Calculated properties

## an O vacancy in amorphous In-Ga oxide (In:Ga = 3:1), 180-atom sample no. 5
HSE06 + transition-state theory with r2SCAN prefactors results
remark: a learned potential made the glass; not checked against measurements; corrected for the glass's own relaxation
defect diffusivity at 100 °C in charge state +2, as log10(D in cm²/s): -21.2
defect diffusivity at 200 °C in charge state +2, as log10(D in cm²/s): -17.0

## gaseous SiMe2(SiH3), name: dimethyl(silyl)silicon
binary-encounter-Bethe (BEB) theory on G0W0 levels//ωB97X-D3(BJ) results
remark: not checked against measurements
⟨σ_ion v⟩ for Maxwellian electrons at kT_e = 2 eV: 7e-16 m³/s
⟨σ_ion v⟩ for Maxwellian electrons at kT_e = 3 eV: 4.6e-15 m³/s
⟨σ_ion v⟩ for Maxwellian electrons at kT_e = 5 eV: 2.6e-14 m³/s
⟨σ_ion v⟩ for Maxwellian electrons at kT_e = 10 eV: 1.2e-13 m³/s

## (0001) surface of β-Si₃N₄ bearing 6.0 NH₂ and 6.0 NH per square nanometer, band of the symmetric N-H stretch of NH2 bonded to Hf and Si (one mode per cell) at the reacting site after the step N-Hf(NH2)(NMe2)2* + NH3 → N-Hf(NH2)2(NMe2)* + HNMe2 (earlier: Hf(NMe2)4 binds at N-H and loses NMe2 as HNMe2, then NH3 replaces the grafted group's NMe2 with NH2, releasing HNMe2), lateral cell size 1.5 nm²
DFT-PBEsol results
remark: not checked against measurements; another conformer than in r2SCAN+rVV10; the product may have lower forms; rough, from few k-points
absolute IR intensity A per cell (E ∥ surface, both directions summed): 33 km/mol

## amorphous In-Zn oxide (In:Zn = 1:5), O atom (bonded to 1 In and 3 Zn; 3.09 Å from the defect) at interstitial H (charge -1; as a hydroxyl; nearest metals Zn at 2.0 Å, Zn at 2.3 Å, Zn at 2.5 Å, Zn at 2.5 Å and Zn at 2.8 Å)
LAK on r2SCAN geometries results
remark: such values missed their lab check; a learned potential made the glass; it may ionize in a larger cell; metals trap two of the electrons, and in HSE06 such forms are almost never as stable as charge +1; the sign means little, as η is near 1
electric quadrupole coupling constant C_Q of the O-17 nucleus: 1.92 MHz

## a-In–Ga–Zn–O with cation ratio In:Ga:Zn = 2:3:1, O atom (neighbours Ga at 1.90 Å (which has 3 O), In at 2.15 Å (6 O), In at 2.20 Å (5 O); 3.25 Å from the defect) at an O vacancy (charge 0; the missing O was bonded to 2 Ga and 1 Zn; nearest metals Ga at 1.6 Å, Ga at 1.7 Å, Zn at 2.7 Å, Ga at 3.4 Å and Zn at 3.5 Å)
LAK on r2SCAN geometries results
remark: such values missed their lab check; a learned potential made the glass
electric quadrupole coupling constant C_Q of the O-17 nucleus: 4.58 MHz
quadrupolar asymmetry: 0.43

## amorphous In-Zn oxide (In:Zn = 1:1), O atom (bonded to 2 In and 2 Zn at 1.95 to 2.47 Å), defect-free, quenched sample 5
HSE06 on r2SCAN geometries results
remark: such values missed their lab check; a learned potential made the glass
electric quadrupole coupling constant C_Q of the O-17 nucleus: 4.82 MHz

## bare MgO(100), reaction MgCl2(NMe3)2* + 2 H* (on O) → Mg vacancy holding 2 H + MgCl2(NMe3)2(g) at a top Mg atom (originally bonded to 5 O), 1.41 nm² cell
HSE06-D3(BJ)//r2SCAN+rVV10 results
remark: not checked against measurements; a state may be metastable
ΔE_des of the etch product: 2.36 eV

## ZB indium phosphide, silicon-vacancy pair (Si_{In}–V_{In}), charge -1, C1 symmetry, local vibrational mode: the 3rd highest of 7
HSE06 at r2SCAN's lattice results
vibrational wavenumber in the harmonic approximation using a cell with 64 sites and a single k point: 402 cm^-1

## the second transition state in the aqueous cleavage of the Si-O bond of Si(OH)3-OPO(OH)2 (a cluster model of phosphosilicate glass) by HO2⁻ (keeping its O-O bond), 3 further explicit waters, etchant at 1 mol/L, associative path; at this point: Si-O breaks
ωB97M-V/SMD//B3LYP-D4 results
Wiberg bond index (WBI) for the Si-O bond to the departing group: 0.25
IAO charge on the central Si atom: 1.89 e
IAO atomic charge on the departing O atom: -1.04 e

## cubic boron nitride in F-43m, boron vacancy (V_{B}), M_tot = 2 μ_B at q = +1, M_tot = 3 μ_B at q = 0, metastable state at q = +1
hybrid DFT (HSE06) results
remark: may be a broken-symmetry spin state; such energies were too low in their lab check
vertical PL energy, conduction band electron captured by the defect at q = +1: 5.25 eV
vertical valence-band-to-defect transition energy, initial charge +1: 0.54 eV

## 4H-silicon carbide, carbon-hydrogen pair (Cᵢ–Hᵢ), net magnetization 0 μB (q = +1), 1 μB (q = 0)
DD-r2SCAN results
remark: such barriers missed their lab check, and real ones can be far lower
electron capture barrier E_b (classical, CCD, initial charge state q = +1): 1.47 eV
E_b (Marcus), electron capture, q = +1: 1.39 eV
classical hole capture barrier at charge 0 from the configuration coordinate diagram: 0.56 eV
hole capture barrier from Marcus theory (initial charge state 0): 0.46 eV

## CH₂CH₂OH on Cp-precovered Ru(0001) (1.9 Cp/nm²), simulation cell of 1.59 nm² in the surface plane
r2SCAN+rVV10//rev-vdW-DF2 results
remark: the same calculation in rev-vdW-DF2 missed its lab check on clean surfaces
ΔE_f (vs. CH₄(g), H₂O(g), H₂(g)): 1.34 eV